First-principles data

Ti₁₂O₂₅ [C2/m] | HSE | theoretical band gap 3.76 eV